DFT results

r²SCAN predicts that an O atom (bonded to 2 In and 2 Zn; 3.00 Å from the defect) at an O vacancy holding one H (charge -1; as H on metal; the missing O was bonded to 2 In and 1 Zn; nearest metals In at 1.7 Å, Zn at 1.8 Å, In at 2.6 Å, Zn at 2.8 Å and In at 3.0 Å) in amorphous indium-zinc oxide (1:5 In:Zn) (remark: such values missed their lab check; a learned potential made the glass; it may ionize in a larger cell; metals trap two of the electrons, and in HSE06 such forms are almost never as stable as charge +1) has a ¹⁷O quadrupolar coupling constant C_Q of 2.22 MHz and an asymmetry parameter of the nuclear quadrupole interaction of 0.73.
r2SCAN with semicore states predicts that an O atom (bonded to 2 Ga and 1 Zn at 1.85 to 1.96 Å) in amorphous gallium-zinc oxide (1:1 Ga:Zn) (quenched, defect-free, sample ID 8) (remark: such values missed their lab check; a learned potential made the glass) has a ¹⁷O quadrupolar coupling constant C_Q of 5.13 MHz.
LAK on r2SCAN geometries gives an O atom (bonded to 2 In and 2 Zn; 3.17 Å from the defect) at an O vacancy (charge +2; the missing O was bonded to 2 In and 1 Zn; nearest metals Zn at 2.3 Å, In at 2.3 Å, In at 2.5 Å, Zn at 3.0 Å and Zn at 3.1 Å) in amorphous In-Zn oxide (In:Zn = 5:1) (remark: such values missed their lab check; a learned potential made the glass; the sign means little, as η is near 1) a ¹⁷O quadrupolar coupling constant C_Q of 0.96 MHz.
LAK on r2SCAN geometries predicts that an O atom (bonded to 1 In and 2 Ga; 3.52 Å from the defect) at an O vacancy holding one H (charge -1; as H on metal; the missing O was bonded to 3 Ga; nearest metals Ga at 2.0 Å, Ga at 2.0 Å, Ga at 2.6 Å, In at 3.2 Å and Ga at 3.3 Å) in amorphous indium-gallium oxide (1:2 In:Ga) (remark: such values missed their lab check; a learned potential made the glass; metals trap two of the electrons, and in HSE06 such forms are almost never as stable as charge +1) has a ¹⁷O quadrupolar coupling constant C_Q of 5.68 MHz.
LAK on r2SCAN geometries gives an O atom (bonded to 3 In and 1 Zn; 2.90 Å from the defect) at interstitial H (charge -1; as a hydroxyl; nearest metals Zn at 2.2 Å, In at 2.4 Å, Zn at 2.4 Å, Zn at 2.7 Å and Zn at 3.0 Å) in a-InGaZnO (In:Ga:Zn = 1:1:2) (remark: such values missed their lab check; a learned potential made the glass; it may ionize in a larger cell; metals trap two of the electrons, and in HSE06 such forms are almost never as stable as charge +1) a ¹⁷O quadrupolar coupling constant C_Q of -2.06 MHz.
LAK on r2SCAN geometries predicts that an O atom (bonded to 1 In, 1 Ga and 1 Zn; 2.93 Å from the defect) at an O vacancy (charge 0; the missing O was bonded to 2 Ga and 1 Zn; nearest metals Ga at 1.5 Å, Ga at 1.6 Å, Zn at 2.4 Å, Ga at 3.3 Å and Zn at 3.5 Å) in a-InGaZnO (In:Ga:Zn = 1:3:6) (remark: such values missed their lab check; a learned potential made the glass) has a ¹⁷O quadrupolar coupling constant C_Q of 4.44 MHz.
r²SCAN gives an O atom (bonded to 1 In and 2 Ga; 3.34 Å from the defect) at interstitial H (charge -1; as a hydroxyl; nearest metals Zn at 2.3 Å, Zn at 2.4 Å, Ga at 2.7 Å, Zn at 2.9 Å and Ga at 3.0 Å) in amorphous In-Ga-Zn oxide (In:Ga:Zn = 2:1:3) (remark: such values missed their lab check; a learned potential made the glass; it may ionize in a larger cell; metals trap two of the electrons, and in HSE06 such forms are almost never as stable as charge +1) a ¹⁷O quadrupolar coupling constant C_Q of 5.32 MHz and an asymmetry parameter of the nuclear quadrupole interaction of 0.06.
HSE06 on r2SCAN geometries gives an O atom (bonded to 2 In and 1 Ga; to 3 In and 1 Ga without the defect; 3.94 Å from the defect) at interstitial H (charge -1; as a hydroxyl; nearest metals Ga at 2.5 Å, In at 2.7 Å, In at 2.8 Å, In at 3.0 Å and In at 3.1 Å) in amorphous indium-gallium oxide (2:1 In:Ga) (remark: such values missed their lab check; a learned potential made the glass; it may ionize in a larger cell; metals trap two of the electrons, and in HSE06 such forms are almost never as stable as charge +1; includes a lasting rearrangement of the glass) a ¹⁷O quadrupolar coupling constant C_Q of 5.23 MHz.
HSE06 on r2SCAN geometries predicts that an O atom (bonded to 1 In, 1 Ga and 1 Zn; 3.56 Å from the defect) at an O vacancy holding one H (charge -1; as H on metal; the missing O was bonded to 2 Ga and 1 Zn; nearest metals Ga at 1.4 Å, Zn at 1.9 Å, Ga at 2.3 Å, Ga at 3.0 Å and Zn at 3.4 Å) in amorphous-phase InGaZnO₄ (remark: such values missed their lab check; a learned potential made the glass; it may ionize in a larger cell; metals trap two of the electrons, and in HSE06 such forms are almost never as stable as charge +1) has a ¹⁷O quadrupolar coupling constant C_Q of 5.51 MHz.
r²SCAN predicts that an O atom (bonded to 2 In and 1 Ga; 2.53 Å from the defect) at interstitial H (charge -1; as H on metal; nearest metals Ga at 1.7 Å, In at 2.0 Å, Ga at 2.6 Å, In at 3.6 Å and Ga at 3.7 Å) in amorphous indium-gallium oxide (3:1 In:Ga) (remark: such values missed their lab check; a learned potential made the glass; usually not the lowest form at this charge) has a ¹⁷O quadrupolar coupling constant C_Q of 5.78 MHz and an asymmetry parameter of the nuclear quadrupole interaction of 0.32.
r2SCAN with semicore states predicts that an O atom (bonded to 4 Zn at 1.95 to 2.05 Å) in amorphous gallium-zinc oxide (1:5 Ga:Zn) (quenched, defect-free, sample ID 4) (remark: such values missed their lab check; a learned potential made the glass) has a ¹⁷O quadrupolar coupling constant C_Q of -0.63 MHz.
LAK on r2SCAN geometries gives an O atom (bonded to 3 Ga at 1.86 to 2.03 Å) in amorphous-phase Ga₂O₃ (quenched, defect-free, sample ID 6) (remark: such values missed their lab check; a learned potential made the glass) a ¹⁷O quadrupolar coupling constant C_Q of 3.70 MHz.
LAK on r2SCAN geometries gives an O atom (bonded to 4 In; 2.91 Å from the defect) at interstitial H (charge -1; as H on metal; nearest metals In at 1.9 Å, In at 2.7 Å, In at 2.9 Å, In at 3.1 Å and In at 3.2 Å) in amorphous In2O3 (remark: such values missed their lab check; a learned potential made the glass; usually not the lowest form at this charge) a ¹⁷O quadrupolar coupling constant C_Q of 2.27 MHz.
r2SCAN with semicore states gives an O atom (bonded to 1 Ga and 2 Zn at 1.80 to 1.94 Å) in amorphous gallium-zinc oxide (2:1 Ga:Zn) (quenched, defect-free, sample ID 6) (remark: such values missed their lab check; a learned potential made the glass) a ¹⁷O quadrupolar coupling constant C_Q of 5.83 MHz.
HSE06 on r2SCAN geometries predicts that an O atom (bonded to 2 In and 2 Zn; 2.66 Å from the defect) at an O vacancy with one H 3.4 Å away (charge -1; as H on metal; the missing O was bonded to 4 Zn; the metals nearest to the vacant site are In at 1.8 Å, Zn at 1.9 Å, Zn at 1.9 Å, Zn at 2.7 Å and Zn at 3.1 Å) in amorphous In-Zn oxide (In:Zn = 1:3) (remark: such values missed their lab check; a learned potential made the glass; it may ionize in a larger cell; metals trap two of the electrons, and in HSE06 such forms are almost never as stable as charge +1; the sign means little, as η is near 1) has a ¹⁷O quadrupolar coupling constant C_Q of 2.24 MHz.
LAK on r2SCAN geometries predicts that an O atom (bonded to 1 In and 2 Ga; 3.35 Å from the defect) at an O vacancy (charge +2; the missing O was bonded to 3 Ga; nearest metals Ga at 1.6 Å, Ga at 2.0 Å, Ga at 2.1 Å, In at 2.9 Å and Ga at 3.6 Å) in amorphous indium-gallium oxide (1:5 In:Ga) (remark: such values missed their lab check; a learned potential made the glass; the sign means little, as η is near 1) has a ¹⁷O quadrupolar coupling constant C_Q of 3.47 MHz.